First-principles data

formula; space group; method; splitting between majority- and minority-spin CBMs (HSE06-based G0W0, SOC included) [eV]; fundamental gap from one-shot GW on top of HSE06 including spin–orbit effects [eV]; offset of the lowest unoccupied d level above the conduction band edge from HSE06-based G₀W₀ including spin-orbit coupling [eV]
orthorhombic NiN2O2F4; Pnnm; spin-polarised G0W0@HSE06 (with r²SCAN+U's spin-orbit coupling added); 0.04; 3.73; 4.39
rhombohedral Fe3MoO6; R3; spin-polarised G0W0@HSE06 (with PBEsol+U's spin-orbit coupling added); 0.00; 1.67; 0.00